At the r2SCAN meta-GGA level, bulk diffusion of Sb in Ru (remark: this method missed its lab check) shows a migration barrier of the Sb_Ru–V_Ru complex of 2.58 eV.